| compound | space group | system | functional | remark | substitution energy E_sub [eV] |
|---|---|---|---|---|---|
| Al₃Ni₄Hf | R-3m, #166 | Zn replacing Al (8-fold site), 1 of 12 replaced | r2SCAN+SOC | doubtful: it includes the strain energy of another functional's geometry | 0.9 |
| ScLuO₃ | P6₃/mmc, #194 | Y replacing Sc, 1 of 6 replaced | vdW-DF-C09 | doubtful: it includes the strain energy of another functional's geometry | 0.5 |
| Zr₂Hf₅C₃N₄ | Cm, #8 | S replacing N (site 3 of 4), 1 of 12 replaced | MACE-MPA-0 (machine-learned potential) | - | 1.7 |
| Y3NbRu4 | P4/mmm | Ni substituting for Ru (8-fold site), 1 in 16 | r2SCAN+rVV10 | - | -0.2 |